DFT results

Ru₉Hg₃B₂C [P3̄m1] was studied in MS2 (remark: doubtful: it includes the strain energy of another functional's geometry), where its energy of mixing from Ru3HgC and Ru3HgB in the Pm-3m structure equals 0.721 meV/atom.